First-principles data

formula & case & functional & remark & E$_{t}$ − E$_{v}$ (-1/-2), 4H-SiC [eV] \\
\hline
O_i near SiO$_{2}$ on polar-face 4H-SiC (model 3) & a-SiO$_{2}$ on 4H-SiC(0001), Si face, interface 1, 1.0 Å into the SiO$_{2}$, neighbours 2 Si at q = 0, 2 Si at q = -2 & TASK & one site in one model; a metastable level in HSE06; its rebonding leaves an atom further out short of a bond; the defect moves or rebonds away from this site; the same calculation in HSE06 missed its lab check & 2.72 \\